Simulation summary

ZnO:Si with compensating cation vacancies, layered hexagonal with the layers fixed flat, cation-site fractions 2.08% Si and 2.08% vacant, cell and ions relaxed to zero stress, single Zn₄₆SiO₄₈ SQS cell by r²SCAN (remark: not checked against measurements) => total energy relative to the wurtzite structure 110.6 meV per formula unit